HSE03 gives ZrPdSi (zirconium palladium silicide) (F-43m) a theoretical E_g^dir of 1.564 eV.
r2SCAN gives purple plague (Al2Au) (-1% equibiaxial strain in (001)) a near-Fermi-level density of states (DOS, window half-width ≈ 0.2 eV) of 0.292 states/eV per atom, an average electron speed at the Fermi level of 11.12 10⁵ m/s, a Drude plasma energy ħω_p averaged over directions of 7.770 eV, an in-plane Drude plasma frequency of 7.698 eV, a bare c-axis plasma frequency ω_p,c of 7.913 eV and a direction-averaged ρλ of 10.05 10⁻¹⁶ Ω m².